Simulation summary

CuAuBr₆ (R3̄) was studied in DFT-PBEsol, where its atomic volume equals 26.0 Å³/atom.
ZnMgS₂ (P3m1) was studied in MS1, where its atomic volume equals 21.4 Å³/atom.